transition-state theory on r²SCAN+rVV10 run on α-cristobalite SiO2(101) with 4.9 F per nm², etch step (*O)2SiF2 + CF3(g) → (*O)SiF2(CF3) + *O• (CF3• breaking the Si-O back bond, from the Si side; once the site has reacted with 1 HF), 1.63 nm² cell (remark: this method missed its lab check on barriers; a lower path may exist; semilocal DFT tends to lower or remove radicals' barriers) finished: log10 of the reaction rate per free site in s⁻¹ from the gas phase at 1 Torr and 25 °C = -39.6, log10 of the reaction rate per free site in s⁻¹ from the gas phase at 1 Torr and 250 °C = -21.8, log10 of the reaction rate per free site in s⁻¹ from the gas phase at 1 Torr and 600 °C = -12.1, base-10 logarithm of the first-order rate constant in s⁻¹ for reaction of the adsorbed reactant at 25 °C = -32.1, base-10 logarithm of the first-order rate constant in s⁻¹ for reaction of the adsorbed reactant at 250 °C = -13.3